Calculated properties

Sn5Se2Te3 (R-3m) (-1.2% [0001] uniaxial strain) was studied in DFT-r2SCAN, where its lattice parameter a equals 4.426 angstrom, its c equals 53.16 angstrom, its ρ equals 6.264 g/cm^3, its ⟨dNN⟩ equals 3.095 angstrom, its shortest Te–X distance (X in the first shell) equals 3.160 angstrom and its maximum distance from Te to its first-shell neighbors equals 3.168 angstrom. Within r2SCAN+D3(BJ), H2O (water) (P42nm) (remark: doubtful) is found to have a lattice parameter a of 3.349 angstrom. Within DFT-r2SCAN, In2TeS (Fmmm) (-2% biaxial strain parallel to (100)) is found to have a lattice parameter a of 7.046 angstrom, a cell length b of 11.52 angstrom, a c of 11.54 angstrom, a ρ of 5.525 g/cm^3, a ⟨dNN⟩ of 2.824 angstrom and a shortest S–X distance (X in the first shell) of 2.505 angstrom. Within PBE+D3(BJ), TiCl4 (titanic chloride) (P2/c) (-0.8% biaxial strain parallel to (001)) is found to have a lattice parameter a of 6.060 angstrom, a cell length b of 7.158 angstrom, a c of 5.919 angstrom, a ρ of 2.571 g/cm^3, a ⟨dNN⟩ of 2.256 angstrom and a shortest Cl–X distance (X in the first shell) of 2.188 angstrom. In experiments on unstrained TiCl4 (P21/c), the density is 2.06 g/cm³ (solid). Within DFT-PBEsol, Ga5AlP6 (Pm) (-3% biaxial strain in the (001) plane) is found to have a lattice parameter a of 6.463 angstrom, a cell length b of 3.734 angstrom, a c of 9.567 angstrom, a ρ of 4.038 g/cm^3, a ⟨dNN⟩ of 2.313 angstrom and a shortest P–X distance (X in the first shell) of 2.311 angstrom. Within DFT-PBEsol, SiGe (P3m1) (+1.2% [11-20] uniaxial strain) is found to have a lattice parameter a of 3.925 angstrom, a c of 12.84 angstrom, a ρ of 3.877 g/cm^3, a ⟨dNN⟩ of 2.386 angstrom, a shortest Ge–X distance (X in the first shell) of 2.403 angstrom and a maximum distance from Ge to its first-shell neighbors of 2.471 angstrom. SnSbF (P-6m2) (at 2 GPa) was studied in PBE+D3(BJ), where its lattice parameter a equals 4.506 angstrom, its c equals 3.388 angstrom, its ρ equals 7.233 g/cm^3, its ⟨dNN⟩ equals 2.769 angstrom, its shortest F–X distance (X in the first shell) equals 2.601 angstrom and its maximum distance from F to its first-shell neighbors equals 2.601 angstrom. FeNb2TaC2 (P63/mmc) was studied in DFT-PBE, where its lattice parameter a equals 3.137 angstrom and its c equals 18.20 angstrom. NiCoScY (Pmc21) was studied in DFT-PBE, where its lattice parameter a equals 3.911 angstrom, its cell length b equals 5.399 angstrom, its c equals 6.951 angstrom, its ρ equals 5.691 g/cm^3 and its ⟨dNN⟩ equals 2.582 angstrom. MgZn2O3 (Imm2) was studied in DFT-PBE, where its lattice parameter a equals 3.278 angstrom, its cell length b equals 9.799 angstrom, its c equals 4.599 angstrom, its ρ equals 4.566 g/cm^3 and its ⟨dNN⟩ equals 1.991 angstrom. Al2NiCo (P4/mmm) was studied in DFT-PBEsol, where its lattice parameter a equals 2.822 angstrom, its c equals 5.774 angstrom, its ρ equals 6.195 g/cm^3, its ⟨dNN⟩ equals 2.457 angstrom, its shortest Ni–X distance (X in the first shell) equals 2.476 angstrom and its maximum distance from Ni to its first-shell neighbors equals 2.476 angstrom. Within DFT-PBE, a two-dimensional structure of PbO (lead monoxide) is found to have a lattice parameter a of 4.066 angstrom, a ⟨dNN⟩ of 2.357 angstrom, a height difference Δz between the highest and lowest atoms of 2.385 angstrom, a shortest O–X distance (X in the first shell) of 2.357 angstrom and a maximum distance from O to its first-shell neighbors of 2.357 angstrom. Within DFT-PBEsol, SnGeSb2Te5 (Cm) (+1% biaxial strain parallel to (010)) is found to have a lattice parameter a of 13.61 angstrom, a cell length b of 6.099 angstrom, a c of 9.584 angstrom, a ρ of 6.249 g/cm^3, a ⟨dNN⟩ of 2.900 angstrom and a shortest Te–X distance (X in the first shell) of 2.832 angstrom. Experimentally, unstrained SnGeSb2Te5 (trigonal, P-3m1) has a density of 6.46 g/cm³ (X-ray density). Within DFT-PBEsol, TiZr2HfO8 (Pm) (+3.6% [100] uniaxial strain) is found to have a lattice parameter a of 6.574 angstrom, a cell length b of 3.958 angstrom, a c of 9.122 angstrom, a ρ of 3.756 g/cm^3, a ⟨dNN⟩ of 1.940 angstrom and a shortest Zr–X distance (X in the first shell) of 1.949 angstrom. Mg5ZnO6 (C2/m) (-2% biaxial strain in the (001) plane) was studied in DFT-PBE, where its lattice parameter a equals 12.87 angstrom, its cell length b equals 2.957 angstrom, its c equals 6.082 angstrom, its ρ equals 4.168 g/cm^3, its ⟨dNN⟩ equals 2.086 angstrom and its shortest Mg–X distance (X in the first shell) equals 2.080 angstrom. CuInO2 (copper indium oxide) (P3m1) (+2% [0001] uniaxial strain) was studied in DFT-PBEsol, where its lattice parameter a equals 3.416 angstrom, its c equals 5.449 angstrom, its ρ equals 6.344 g/cm^3, its ⟨dNN⟩ equals 2.058 angstrom, its shortest O–X distance (X in the first shell) equals 2.001 angstrom and its maximum distance from O to its first-shell neighbors equals 2.218 angstrom. Within DFT-PBEsol, SnZn2Hg (F-43m) is found to have a lattice parameter a of 6.871 angstrom, a ρ of 9.216 g/cm^3, a ⟨dNN⟩ of 2.975 angstrom, a shortest Zn–X distance (X in the first shell) of 2.975 angstrom and a maximum distance from Zn to its first-shell neighbors of 2.975 angstrom. Fe4RhCo3 (P4/mmm) (at 6 GPa) was studied in DFT-PBEsol, where its lattice parameter a equals 3.979 angstrom, its c equals 5.681 angstrom, its ρ equals 9.288 g/cm^3, its ⟨dNN⟩ equals 2.427 angstrom, its shortest Fe–X distance (X in the first shell) equals 2.410 angstrom and its maximum distance from Fe to its first-shell neighbors equals 2.962 angstrom. Within DFT-r2SCAN, Bi2Se (P-3m1) is found to have a lattice parameter a of 4.237 angstrom, a c of 24.44 angstrom, a ρ of 8.685 g/cm^3, a ⟨dNN⟩ of 3.012 angstrom, a shortest Se–X distance (X in the first shell) of 2.948 angstrom and a maximum distance from Se to its first-shell neighbors of 3.342 angstrom. Al2CeCaO6 (R32) (at 2 GPa) was studied in DFT-PBEsol, where its lattice parameter a equals 5.264 angstrom, its c equals 12.72 angstrom, its ρ equals 5.388 g/cm^3, its ⟨dNN⟩ equals 1.960 angstrom and its mean bond length between the Al site and its 6 nearest neighbours equals 1.889 angstrom. Within DFT-PBEsol, wurtzite aluminum nitride (P63mc) is found to have a lattice parameter a of 3.114 angstrom, a c of 4.984 angstrom, a ρ of 3.253 g/cm^3, a ⟨dNN⟩ of 1.891 angstrom and a smallest separation between any aluminum atom and another atom of 1.891 angstrom. Measurements on AlN (P63mc) find a = 3.111, c = 4.979 Å (wurtzite) and a density of 3.26 g/cm³ (2H). R8 germanium (+2.4% biaxial strain parallel to (0001)) was studied in DFT-PBE, where its lattice parameter a equals 10.26 angstrom, its c equals 5.886 angstrom, its ρ equals 5.398 g/cm^3, its ⟨dNN⟩ equals 2.531 angstrom, its shortest Ge–X distance (X in the first shell) equals 2.517 angstrom and its maximum distance from Ge to its first-shell neighbors equals 2.578 angstrom. Experimentally, unstrained Ge (cubic, Fd-3m) has a density of 5.323 g/cm³ (298 K). Within DFT-PBEsol, GeSiO4 (Imm2) is found to have a lattice parameter a of 5.426 angstrom, a cell length b of 8.900 angstrom, a c of 9.377 angstrom and a ρ of 2.416 g/cm^3. Within DFT-PBE, GaInO3 (R32) is found to have a lattice parameter a of 5.340 angstrom, a c of 14.11 angstrom, a ρ of 6.650 g/cm^3 and a ⟨dNN⟩ of 2.055 angstrom.